First-principles data

HSE06 run on HfYBa₂O₆ (Fm-3m, No. 225) (remark: doubtful: a missing or small moment may come from starting with too little spin, or none) finished: density of states within about 0.4 eV of the Fermi level = 0.615 states/eV per atom
PET-MAD-S 1.6 (machine-learned potential) run on ZnCu₆Au₅ (Immm, No. 71), Hg on the Au site (site 2 of 3), substitution level 1/15 finished: substitution energy = 0.58 eV
r2SCAN run on Ga₂GeO₅ (Pnnm, No. 58), C on the Ga site (5-fold site), substitution level 1/8 finished: lattice constant a = 8.020 Å, lattice constant b = 8.530 Å, lattice constant c = 5.848 Å, change in volume per atom = 1.333 %
HSE03 run on Zn₂Ba₃P₄(010) slab (C2/m, No. 12), 6.5 Å thick (remark: doubtful: the gap is so narrow that the bands may be crossed or inverted) finished: calculated smallest direct gap = 0.088 eV
LDA run on Ti2AlN (P63/mmc), Bi substituting for Ti, 1 in 16 (remark: doubtful: it includes the strain energy of another functional's geometry) finished: substitution energy = 5.45 eV
LDA run on In₂Pt₉W (P4/mmm, No. 123) (remark: doubtful: it includes the strain energy of another functional's geometry) finished: formation energy = -0.35 eV/atom
PBEsol0 run on W₂La₂O₉ (P-1, No. 2) finished: calculated widest gap near the Fermi level = 5.313 eV, calculated gap between filled and empty levels = 5.313 eV
PET-OMat-S (machine-learned potential) run on Bi₂NiAu (P-3m1, No. 164), neutral Bi-site vacancy, supercell size: 36 atoms, reference: pure elements finished: formation energy = 1.43 eV
r2SCAN run on In₂IrBa(11-20) slab (R3m, No. 160), 4.7 Å thick finished: surface energy = 0.68 J/m2
PBEsol run on Zr7C2N5 (P-1), neutral Zr vacancy (next to 6 N), 28-atom cell, from the pure elements finished: formation energy = 3.87 eV
PBEsol run on GaRhPu (P31m, No. 157), neutral He in an interstitial position, calculated in a cell of 27 atoms (remark: not the ground state) finished: density of states within about 0.4 eV of the Fermi level = 2.037 states/eV per atom, spin polarisation near the Fermi level = 70.66 %, net spin moment of the cell = 45.29 μB
vdW-DF2 run on PbSnGeBr₆ (P312, No. 149) finished: calculated band gap = 1.93 eV
HSE06 run on AlZn₂La₃(110) slab (P4/mmm, No. 123), 10.4 Å thick finished: work function = 2.95 eV
PBEsol run on AlFe₂W(110) slab (P4/mmm, No. 123), 4.0 Å thick finished: surface energy = 2.63 J/m2
PBEsol run on In₂Mg₆N (Fm-3m, No. 225), neutral In antisite on the N site, supercell size: 72 atoms, reference: pure elements (remark: doubtful) finished: formation energy = 3.59 eV
GAM run on CuMoO4-III (P-1), Se substituting for Cu, 1 in 4 (remark: not the ground state) finished: net spin moment of the cell = 0.999 μB, largest spin moment on one atom = 0.361 μB
HSE06 run on theta-Al₂O₃, Ag on the Al site (6-fold site), substitution level 1/12 finished: calculated widest gap near the Fermi level = 3.514 eV, calculated gap between filled and empty levels = 2.224 eV, net spin moment of the cell = 2 μB, largest spin moment on one atom = 0.796 μB; vs experiment: undoped Al2O3 (θ, C2/m): band gap 7.4 eV
MS-PBEl run on BiNi₂LaSb(100) slab (P4/nmm, No. 129), 4.5 Å thick (remark: doubtful: it includes the strain energy of another functional's geometry) finished: surface energy = 0.70 J/m2
PBEsol run on Cu₂UAs₂(11-20) slab (P-3m1, No. 164), 4.0 Å thick finished: work function = 4.06 eV
PBEsol run on MnPtNi2 (I-4m2), Zn substituting for Mn, 1 in 8 finished: lattice constant a = 3.626 Å, lattice constant c = 7.311 Å, mean distance from the doped site to its 12 nearest neighbours = 2.586 Å, change in volume per atom = 0.222 %
r2SCAN run on Hf3ZrN4 (P-6m2), C substituting for N (next to 6 Hf), 1 in 16 finished: density of states within about 0.4 eV of the Fermi level = 0.234 states/eV per atom
r2SCAN+SOC run on Mo₂Nb₂S₃Se₅ (P3m1, No. 156), Sb on the Se site (site 2 of 5), substitution level 1/15 finished: density of states within about 0.4 eV of the Fermi level = 0.560 states/eV per atom
r2SCAN run on rocksalt LiI, S on the I site, substitution level 1/27 finished: substitution energy = 2.09 eV
r2SCAN run on FeLaBaO₄(100) slab (I4mm, No. 107), 3.8 Å thick finished: surface energy = 0.75 J/m2
MS-B86bl run on ReWS₂Se₂ (Cm, No. 8) (remark: doubtful: it includes the strain energy of another functional's geometry) finished: formation energy = -0.31 eV/atom
sX-LDA run on BiSeBr, neutral Br-site vacancy in a sheet, calculated in a cell of 36 atoms (remark: doubtful) finished: electron affinity = 5.26 eV
HSE06 run on Mg3PtPd2Zn3 (P-62m), Sn substituting for Zn, 1 in 9 finished: density of states within about 0.4 eV of the Fermi level = 0.295 states/eV per atom
HISS+SOC run on Al5In3Sb4As4 (Cm) finished: calculated band gap = 0.79 eV
PET-OMAD-S (machine-learned potential) run on Zn₃Ag₂Rh (P4/mmm, No. 123) finished: bulk modulus = 121 GPa
rVV10 run on SnAuAg(110) slab (F-43m, No. 216), 13.6 Å thick (remark: doubtful: it includes the strain energy of another functional's geometry) finished: surface energy = 0.83 J/m2
PBEsol run on MoRh₂O₆(001) slab (P4₂/mnm, No. 136), 13.5 Å thick finished: work function = 4.40 eV
PBEsol run on Heusler Co2MnGa (Fm-3m), Cr substituting for Mn, 1 in 8 finished: substitution energy = 0.48 eV